Computed values

Crystal, Symmetry, Case, Functional, Remark, Result
Nb2B3, Cmcm, -, r²SCAN + Boltzmann transport, this method missed its lab check, "electrical resistivity due to phonon scattering at 295 K, current along a 11.8 μΩ·cm; phonon-limited electrical resistivity along b at 295 K 16.3 μΩ·cm; ρ_ph along the c axis at 295 K 8.79 μΩ·cm; average electrical resistivity over crystal directions at 295 K, phonon scattering only 11.6 μΩ·cm"
L11 PtCu, R-3m, -, r²SCAN + Boltzmann transport, this method missed its lab check, "electrical resistivity due to phonon scattering at 295 K, current along a 2.89 μΩ·cm; ρ_ph along the c axis at 295 K 4.68 μΩ·cm; average electrical resistivity over crystal directions at 295 K, phonon scattering only 3.31 μΩ·cm"
L21 Ni2ZnGe, -, -, RPBE + Boltzmann transport, the same calculation in r2SCAN missed its lab check; the mean free path is too short for Boltzmann transport to be reliable, ρ_ph(295 K) 31.2 μΩ·cm; ρ_ph(373 K) 39.4 μΩ·cm; ρ_ph(673 K) 67.5 μΩ·cm
AlB2-type NbB2, P6/mmm, -, RPBE + Boltzmann transport, the same calculation in r2SCAN missed its lab check, "electrical resistivity due to phonon scattering at 295 K, current along a 9.89 μΩ·cm; ρ_ph along the c axis at 295 K 9.84 μΩ·cm; average electrical resistivity over crystal directions at 295 K, phonon scattering only 9.87 μΩ·cm"
CaCo2Si2, #139, -, PBEsol + Boltzmann transport, the same calculation in r2SCAN missed its lab check, "electrical resistivity due to phonon scattering at 295 K, current along a 13.8 μΩ·cm; ρ_ph along the c axis at 295 K 8.56 μΩ·cm; average electrical resistivity over crystal directions at 295 K, phonon scattering only 11.5 μΩ·cm"
A15 Mo3Ge, -, -, RPBE + Boltzmann transport, the same calculation in r2SCAN missed its lab check, ρ_ph(295 K) 16.9 μΩ·cm; ρ_ph(373 K) 21.8 μΩ·cm; ρ_ph(673 K) 40.2 μΩ·cm
L12 TiIr3, Pm-3m, -, RPBE + Boltzmann transport with electron-phonon scattering, the same calculation in r2SCAN missed its lab check, "ρ_ph(295 K) 13.5 μΩ·cm; electron mean free path λ at 295 K, from the ρλ product and the phonon-limited resistivity 5.87 nm"
B19 MoIr, #51, lattice constants ordered as b < a < c, RPBE + Boltzmann transport with electron-phonon scattering, the same calculation in r2SCAN missed its lab check, "electrical resistivity due to phonon scattering at 295 K, current along a 11.4 μΩ·cm; phonon-limited electrical resistivity along b at 295 K 11.6 μΩ·cm; ρ_ph along the c axis at 295 K 12.0 μΩ·cm; resistivity due to phonon scattering at T = 295 K (1/σ_avg, with σ averaged over directions) 11.7 μΩ·cm; electron mean free path λ at 295 K, from the ρλ product and the phonon-limited resistivity 6.06 nm"
D03 Cu3Al, -, -, r²SCAN + Boltzmann transport, this method missed its lab check; the phonons aren't converged; the lattice has imaginary phonons at 295 K in one or more functionals, ρ_ph(295 K) 4.28 μΩ·cm; ρ_ph(373 K) 5.49 μΩ·cm; ρ_ph(673 K) 10.1 μΩ·cm
Li2CdPb, #225, -, PBEsol + Boltzmann transport with electron-phonon scattering, the same calculation in r2SCAN missed its lab check, "ρ_ph(295 K) 15.4 μΩ·cm; electron mean free path λ at 295 K, from the ρλ product and the phonon-limited resistivity 7.14 nm"
palladosilicide (Pd2Si), -, -, r²SCAN + Boltzmann transport, this method missed its lab check; the phonons aren't converged, "electrical resistivity due to phonon scattering at 295 K, current along a 24.6 μΩ·cm; ρ_ph along the c axis at 295 K 18.2 μΩ·cm; average electrical resistivity over crystal directions at 295 K, phonon scattering only 22.0 μΩ·cm"
YIr2Si2, I4/mmm, -, PBEsol + Boltzmann transport, the same calculation in r2SCAN missed its lab check, "electrical resistivity due to phonon scattering at 295 K, current along a 24.6 μΩ·cm; ρ_ph along the c axis at 295 K 10.8 μΩ·cm; average electrical resistivity over crystal directions at 295 K, phonon scattering only 17.3 μΩ·cm"